DFT results

According to r²SCAN, Ba₂Au₆ZnAl in R-3m has a Fermi-level DOS projected onto Ba 5d orbitals (per eV per Ba atom) of 0.57, a Fermi-level DOS projected onto Au 5d orbitals (per eV per Au atom) of 0.061, a Fermi-level DOS projected onto Zn 3d orbitals (per eV per Zn atom) of 0.011 and a Fermi-level DOS projected onto Al 3p orbitals (per eV per Al atom) of 0.38.
At the r²SCAN level, ScZrInAl in P4mm shows a Fermi-level DOS projected onto Sc 3d orbitals (per eV per Sc atom) of 1.08, a Fermi-level DOS projected onto Zr 4d orbitals (per eV per Zr atom) of 1.06, a Fermi-level DOS projected onto In 5s orbitals (per eV per In atom) of 0.013, a Fermi-level DOS projected onto In 5p orbitals (per eV per In atom) of 0.26 and a Fermi-level DOS projected onto Al 3p orbitals (per eV per Al atom) of 0.20.
At the r²SCAN level, BaMg₃In₂ in P6₃/mmc shows a Fermi-level DOS projected onto Ba 5d orbitals (per eV per Ba atom) of 0.69, a Fermi-level DOS projected onto In 5s orbitals (per eV per In atom) of 0.034 and a Fermi-level DOS projected onto In 5p orbitals (per eV per In atom) of 0.83.
At the r²SCAN level, Cu₂ZnSnSe₃S in Cm shows a Fermi-level DOS projected onto Cu 3d orbitals (per eV per Cu atom) of 0.004, a Fermi-level DOS projected onto Zn 3d orbitals (per eV per Zn atom) of 0.00, a Fermi-level DOS projected onto Sn 5s orbitals (per eV per Sn atom) of 0.00, a Fermi-level DOS projected onto Sn 5p orbitals (per eV per Sn atom) of 0.00, a Fermi-level DOS projected onto Se 4p orbitals (per eV per Se atom) of 0.003 and a Fermi-level DOS projected onto S 3p orbitals (per eV per S atom) of 0.002.
According to r²SCAN, La₈Ga₂Si in C2/m has a Fermi-level DOS projected onto La 5d orbitals (per eV per La atom) of 0.95, a Fermi-level DOS projected onto La 4f orbitals (per eV per La atom) of 0.10, a Fermi-level DOS projected onto Ga 4s orbitals (per eV per Ga atom) of 0.021, a Fermi-level DOS projected onto Ga 4p orbitals (per eV per Ga atom) of 0.26 and a Fermi-level DOS projected onto Si 3p orbitals (per eV per Si atom) of 0.23.
According to r²SCAN, Au₆ZnIn in P4/mmm has a Fermi-level DOS projected onto Au 5d orbitals (per eV per Au atom) of 0.10, a Fermi-level DOS projected onto Zn 3d orbitals (per eV per Zn atom) of 0.004, a Fermi-level DOS projected onto In 5s orbitals (per eV per In atom) of 0.13 and a Fermi-level DOS projected onto In 5p orbitals (per eV per In atom) of 0.52.
According to r²SCAN, V₃Ni₁₂Al in P4/mmm has a Fermi-level DOS projected onto V 3d orbitals (per eV per V atom) of 1.92, a Fermi-level DOS projected onto Ni 3d orbitals (per eV per Ni atom) of 0.44 and a Fermi-level DOS projected onto Al 3p orbitals (per eV per Al atom) of 0.26.
At the r²SCAN level, Sc₆As₂Te₃S in C2/m shows a Fermi-level DOS projected onto Sc 3d orbitals (per eV per Sc atom) of 0.77, a Fermi-level DOS projected onto As 4s orbitals (per eV per As atom) of 0.005, a Fermi-level DOS projected onto As 4p orbitals (per eV per As atom) of 0.043, a Fermi-level DOS projected onto Te 5s orbitals (per eV per Te atom) of 0.004, a Fermi-level DOS projected onto Te 5p orbitals (per eV per Te atom) of 0.070 and a Fermi-level DOS projected onto S 3p orbitals (per eV per S atom) of 0.032.
At the r²SCAN level, Y₃Ru₂Ir in P4/mmm shows a Fermi-level DOS projected onto Y 4d orbitals (per eV per Y atom) of 0.30, a Fermi-level DOS projected onto Ru 4d orbitals (per eV per Ru atom) of 0.51 and a Fermi-level DOS projected onto Ir 5d orbitals (per eV per Ir atom) of 0.40.
At the r²SCAN level, FeCo4Ir15 in P4/mmm shows a Fermi-level DOS projected onto Fe 3d orbitals (per eV per Fe atom) of 0.51, a Fermi-level DOS projected onto Co 3d orbitals (per eV per Co atom) of 0.89 and a Fermi-level DOS projected onto Ir 5d orbitals (per eV per Ir atom) of 0.83.
At the r²SCAN level, Ba₃AgZn₃ in C2/m shows a Fermi-level DOS projected onto Ba 5d orbitals (per eV per Ba atom) of 1.26, a Fermi-level DOS projected onto Ag 4d orbitals (per eV per Ag atom) of 0.034 and a Fermi-level DOS projected onto Zn 3d orbitals (per eV per Zn atom) of 0.006.
According to r2SCAN+U, YMn₄Am₃O₁₂ in Pm has a Fermi-level DOS projected onto Y 4d orbitals (per eV per Y atom) of 0.002, a Fermi-level DOS projected onto Mn 3d orbitals (per eV per Mn atom) of 0.030, a Fermi-level DOS projected onto Am 6d orbitals (per eV per Am atom) of 0.003, a Fermi-level DOS projected onto Am 5f orbitals (per eV per Am atom) of 0.13 and a Fermi-level DOS projected onto O 2p orbitals (per eV per O atom) of 0.010.
At the r2SCAN+rVV10 level, Am₂OI₃ in C2/m shows a Fermi-level DOS projected onto Am 6d orbitals (per eV per Am atom) of 0.065, a Fermi-level DOS projected onto Am 5f orbitals (per eV per Am atom) of 1.78, a Fermi-level DOS projected onto O 2p orbitals (per eV per O atom) of 0.18 and a Fermi-level DOS projected onto I 5p orbitals (per eV per I atom) of 0.12.
According to r²SCAN, VIr₅Ga₄ in P4/mmm has a Fermi-level DOS projected onto V 3d orbitals (per eV per V atom) of 1.06, a Fermi-level DOS projected onto Ir 5d orbitals (per eV per Ir atom) of 0.31, a Fermi-level DOS projected onto Ga 4s orbitals (per eV per Ga atom) of 0.053 and a Fermi-level DOS projected onto Ga 4p orbitals (per eV per Ga atom) of 0.096.
According to r2SCAN+rVV10, SrMgSb₂ in I4/mmm has a Fermi-level DOS projected onto Sr 4d orbitals (per eV per Sr atom) of 0.26, a Fermi-level DOS projected onto Sb 5s orbitals (per eV per Sb atom) of 0.008 and a Fermi-level DOS projected onto Sb 5p orbitals (per eV per Sb atom) of 0.23.
According to r²SCAN, Y₂CoIr₃P₄ in P-4m2 has a Fermi-level DOS projected onto Y 4d orbitals (per eV per Y atom) of 0.54, a Fermi-level DOS projected onto Co 3d orbitals (per eV per Co atom) of 0.61, a Fermi-level DOS projected onto Ir 5d orbitals (per eV per Ir atom) of 0.32 and a Fermi-level DOS projected onto P 3p orbitals (per eV per P atom) of 0.23.
According to r2SCAN+rVV10, Sr₆PtN in C2/m has a Fermi-level DOS projected onto Sr 4d orbitals (per eV per Sr atom) of 0.61, a Fermi-level DOS projected onto Pt 5d orbitals (per eV per Pt atom) of 0.040 and a Fermi-level DOS projected onto N 2p orbitals (per eV per N atom) of 0.23.
According to r²SCAN, Y₂NiZnC in P4/mmm has a Fermi-level DOS projected onto Y 4d orbitals (per eV per Y atom) of 0.79, a Fermi-level DOS projected onto Ni 3d orbitals (per eV per Ni atom) of 0.95, a Fermi-level DOS projected onto Zn 3d orbitals (per eV per Zn atom) of 0.009 and a Fermi-level DOS projected onto C 2p orbitals (per eV per C atom) of 0.48.
According to r²SCAN, Y2Co in C2/m has a Fermi-level DOS projected onto Y 4d orbitals (per eV per Y atom) of 0.66 and a Fermi-level DOS projected onto Co 3d orbitals (per eV per Co atom) of 0.20.
At the r²SCAN level, Zr3Cu2 in P4/mmm shows a Fermi-level DOS projected onto Zr 4d orbitals (per eV per Zr atom) of 0.77 and a Fermi-level DOS projected onto Cu 3d orbitals (per eV per Cu atom) of 0.098.
At the r²SCAN level, Y₄TeSe₂S in P2/m shows a Fermi-level DOS projected onto Y 4d orbitals (per eV per Y atom) of 0.58, a Fermi-level DOS projected onto Te 5s orbitals (per eV per Te atom) of 0.005, a Fermi-level DOS projected onto Te 5p orbitals (per eV per Te atom) of 0.058, a Fermi-level DOS projected onto Se 4p orbitals (per eV per Se atom) of 0.052 and a Fermi-level DOS projected onto S 3p orbitals (per eV per S atom) of 0.037.
According to r²SCAN, Ag₂Au₃Sn in Cmmm has a Fermi-level DOS projected onto Ag 4d orbitals (per eV per Ag atom) of 0.050, a Fermi-level DOS projected onto Au 5d orbitals (per eV per Au atom) of 0.079, a Fermi-level DOS projected onto Sn 5s orbitals (per eV per Sn atom) of 0.094 and a Fermi-level DOS projected onto Sn 5p orbitals (per eV per Sn atom) of 0.54.
According to r²SCAN, HfTiCoNi in F-43m has a Fermi-level DOS projected onto Hf 5d orbitals (per eV per Hf atom) of 0.67, a Fermi-level DOS projected onto Ti 3d orbitals (per eV per Ti atom) of 1.06, a Fermi-level DOS projected onto Co 3d orbitals (per eV per Co atom) of 0.27 and a Fermi-level DOS projected onto Ni 3d orbitals (per eV per Ni atom) of 0.60.
At the r²SCAN level, CaLaRhAu in Amm2 shows a Fermi-level DOS projected onto Ca 3d orbitals (per eV per Ca atom) of 0.34, a Fermi-level DOS projected onto La 5d orbitals (per eV per La atom) of 0.69, a Fermi-level DOS projected onto La 4f orbitals (per eV per La atom) of 0.074, a Fermi-level DOS projected onto Rh 4d orbitals (per eV per Rh atom) of 0.24 and a Fermi-level DOS projected onto Au 5d orbitals (per eV per Au atom) of 0.040.
According to r²SCAN, Ca₂MgAu₇ in P-4m2 has a Fermi-level DOS projected onto Ca 3d orbitals (per eV per Ca atom) of 0.33 and a Fermi-level DOS projected onto Au 5d orbitals (per eV per Au atom) of 0.066.
At the r²SCAN level, Sc₂Zr₃Ge₄ in P2₁/c shows a Fermi-level DOS projected onto Sc 3d orbitals (per eV per Sc atom) of 0.81, a Fermi-level DOS projected onto Zr 4d orbitals (per eV per Zr atom) of 0.99, a Fermi-level DOS projected onto Ge 4s orbitals (per eV per Ge atom) of 0.008 and a Fermi-level DOS projected onto Ge 4p orbitals (per eV per Ge atom) of 0.10.
According to r²SCAN, CrNi5Rh2 in Pbam has a Fermi-level DOS projected onto Cr 3d orbitals (per eV per Cr atom) of 1.11, a Fermi-level DOS projected onto Ni 3d orbitals (per eV per Ni atom) of 1.17 and a Fermi-level DOS projected onto Rh 4d orbitals (per eV per Rh atom) of 0.86.
According to r2SCAN+rVV10, In₃TeSe₃ in R-3 has a Fermi-level DOS projected onto In 5s orbitals (per eV per In atom) of 0.16, a Fermi-level DOS projected onto In 5p orbitals (per eV per In atom) of 0.093, a Fermi-level DOS projected onto Te 5s orbitals (per eV per Te atom) of 0.012, a Fermi-level DOS projected onto Te 5p orbitals (per eV per Te atom) of 0.13 and a Fermi-level DOS projected onto Se 4p orbitals (per eV per Se atom) of 0.14.
According to r²SCAN, Sr₂Pt₃ZnSi₄ in P-4m2 has a Fermi-level DOS projected onto Sr 4d orbitals (per eV per Sr atom) of 0.37, a Fermi-level DOS projected onto Pt 5d orbitals (per eV per Pt atom) of 0.24, a Fermi-level DOS projected onto Zn 3d orbitals (per eV per Zn atom) of 0.017 and a Fermi-level DOS projected onto Si 3p orbitals (per eV per Si atom) of 0.41.
At the r2SCAN+rVV10 level, La₆Bi₂SbTe₃ in C2/m shows a Fermi-level DOS projected onto La 5d orbitals (per eV per La atom) of 0.64, a Fermi-level DOS projected onto La 4f orbitals (per eV per La atom) of 0.13, a Fermi-level DOS projected onto Bi 6s orbitals (per eV per Bi atom) of 0.002, a Fermi-level DOS projected onto Bi 6p orbitals (per eV per Bi atom) of 0.090, a Fermi-level DOS projected onto Sb 5s orbitals (per eV per Sb atom) of 0.002 and a Fermi-level DOS projected onto Sb 5p orbitals (per eV per Sb atom) of 0.070.
At the r²SCAN level, TiFeNi6 in P4/mmm shows a Fermi-level DOS projected onto Ti 3d orbitals (per eV per Ti atom) of 0.18, a Fermi-level DOS projected onto Fe 3d orbitals (per eV per Fe atom) of 0.18 and a Fermi-level DOS projected onto Ni 3d orbitals (per eV per Ni atom) of 0.66.
According to r²SCAN, HfIn in C2/m has a Fermi-level DOS projected onto Hf 5d orbitals (per eV per Hf atom) of 0.67, a Fermi-level DOS projected onto In 5s orbitals (per eV per In atom) of 0.054 and a Fermi-level DOS projected onto In 5p orbitals (per eV per In atom) of 0.22.